Pd2 Ti1 (I4/mmm), neutral Pd-site vacancy by r²SCAN with the RPA's correction => RPA-corrected palladium vacancy formation energy 1.94 eV